When the 180° domain wall on (100) in polar orthorhombic (Pca21) HfO2 (with the tetragonal pattern kept and the polar layers shifted by half a cell, strained across the polar axis by -3% along a and 0% along b) is calculated with HSE06 on r2SCAN+rVV10 geometries (remark: not checked against measurements; the cell's two walls differ), the barrier for the whole wall to move one step, with oxygen staying in its cation tetrahedron is 1.9 mJ/m².